## near-interface V_N, Si₃N₄ on the polar faces of GaN, a-Si₃N₄/GaN(0001) Ga-face, interface 1, 5.5 Å into the a-Si₃N₄, site bonded to 3 Si
TASK results
remark: one site in one model; includes a wider rearrangement of the stack; the defect moves or rebonds away from this site; not converged with the cell's size; the same calculation in HSE06 missed its lab check
thermodynamic charge transition level ε(+1/-1) referenced to the GaN valence band maximum: 2.20 eV

## vacant N site near the boundary between Al₂O₃ and GaN(0001), d = 3.5 Å from interface 2 into GaN, (0001̄) N-face of GaN abutting Al₂O₃, NN: 4 Ga
TASK results
remark: one site in one model; the same calculation in HSE06 missed its lab check
thermodynamic charge transition level ε(+1/-1) referenced to the GaN valence band maximum: 2.64 eV

## near-interface V_O, SiO₂ on the polar faces of GaN, a-SiO₂/GaN(0001̄) N-face, interface 2, 4.8 Å into the a-SiO₂, site bonded to 2 Si
HISS results
remark: one site in one model; a metastable level in HSE06; the same calculation in HSE06 missed its lab check
thermodynamic charge transition level ε(+1/0) referenced to the GaN valence band maximum: 1.38 eV

## near-interface H interstitial at coherently strained Al₀.₂₅Ga₀.₇₅N on GaN(0001), 2.5 Å into the Al0.25Ga0.75N from interface 1, the Ga face, (0001), of GaN against Al0.25Ga0.75N, bonded to 1 N at charge +1, bonded to 3 Ga at charge -1
hybrid DFT (HSE06) results
remark: one site in one model; this method missed its lab check
thermodynamic charge transition level ε(+1/-1) referenced to the GaN valence band maximum: 2.74 eV
E_c − E(+1/-1), GaN: 0.47 eV
thermodynamic charge transition level ε(+1/-1) referenced to the Al₀.₂₅Ga₀.₇₅N valence band maximum: 2.93 eV
E_c − E(+1/-1), Al₀.₂₅Ga₀.₇₅N: 0.78 eV